Calculated properties

According to r²SCAN+D4, ClGe₃HS₅ (P1) has an E_exfol of 8.7 meV/Å².